DFT results

the reaction Ru(Me-amd)2(CO)2* → Ru(Me-amd)2(CO)* + CO* on Ru(0001) precovered with 12.6 Si per nm², 1.59 nm² cell, Me-amd: N,N'-dimethylacetamidinate by r²SCAN+rVV10//rev-vdW-DF2 (remark: the same calculation in rev-vdW-DF2 missed its lab check on clean surfaces' barriers; the layer has a lower arrangement that the search missed; the surface itself rearranges; the layer rearranges into a lower form than its reference; the search may have missed a lower arrangement of the layer; the clean surface was searched harder than the layer; DFT didn't follow the whole path; it binds differently on the clean surface) → change in transition-state energy from the clean surface, with both energies relative to the gas 4.40 eV
reaction Rh(MeCp)(chd)* → Rh(chd)* + (MeCp)* on Rh(111) precovered with 7.6 O per nm², 1.57 nm² cell, chd: 1,3-cyclohexadiene by r²SCAN+rVV10//rev-vdW-DF2 (remark: the same calculation in rev-vdW-DF2 missed its lab check on clean surfaces' barriers; the layer has a lower arrangement that the search missed; the energy of spin polarization is rev-vdW-DF2's; the search may have missed a lower arrangement of the layer; the clean surface's value is doubtful; the slab's lower magnetic state isn't used; it binds differently on the clean surface) → change in transition-state energy from the clean surface, with both energies relative to the gas 1.04 eV